DFT results

YZrFe₄Si₄ [No. 123]
functional: DFT-r2SCAN
log moment slope with log volume: 0.69
hydrostatic bulk modulus: 142 GPa

TiMoAuAl [No. 47]
functional: DFT-r2SCAN
states at the Fermi level: 0.58 per eV per atom

ZrTiPd2Cu2In2 [P-4m2]
functional: DFT-r2SCAN
formation energy: -0.46 eV/atom

Cs₂PdCrS₄ [No. 70]
functional: r²SCAN+SOC
valence spin splitting: 0.00 meV
valence spin splitting coefficient α: 0.00 eV Å
conduction spin splitting: 0.00 meV
conduction spin splitting coefficient α: 0.00 eV Å

CsGdTe₄ [No. 125]
functional: r²SCAN+rVV10
electron density of states mass: 2.1 m_e
effective density of conduction states at 300 K: 7.4e+19 per cm³
distance to the next conduction band of its spin: 0.00 eV
hole mass: 0.47 m_e
hole density of states mass: 1.1 m_e
effective density of valence states at 300 K: 2.9e+19 per cm³

Sr₂Au₃Al₄Si [No. 115]
functional: DFT-r2SCAN
mean Bader basin volume (Sr): 18.5 Å³
mean Bader basin volume (Au): 34.9 Å³
mean Bader basin volume (Al): 10.1 Å³
mean Bader basin volume (Si): 27.2 Å³

Hf₃NiRh₂Ga₃ [No. 189]
functional: DFT-r2SCAN
colour CIELAB (L*): 76
colour CIELAB (a*): 3
colour CIELAB (b*): -2
colour CIELAB (C*): 3

RbAuCl2 [R-3m]
functional: r²SCAN+rVV10
electron mass (in the ab plane): 1.0 m_e
electron mass (along c): 0.48 m_e